DFT results

According to GGA-PBE, SnGeSi2O8 (P2/m) (-2.4% biaxial strain in the (001) plane) has a strain energy of 13.73 meV/atom and an average in-plane stress (tensile positive) of -9.539 GPa. At the GGA-PBE level, Ga$_{2}$AlAsSb$_{2}$ (Imm2) (shear strain of +4.5% between the [001] and [100] directions) shows a strain energy of 6.767 meV/atom and a τ$_{shear}$ of 1.741 GPa. According to GGA-PBEsol, a two-dimensional crystal of Hf$_{2}$SnS$_{5}$Se has a CBM depth below vacuum of 5.58 eV. At the r²SCAN level, ZrTi3N4 (Cmmm) (-0.8% biaxial strain in the (001) plane) shows a largest Ti–ligand distance in the first coordination shell of 2.168 Å and an out-of-plane strain normal to (001) of 0.509 %.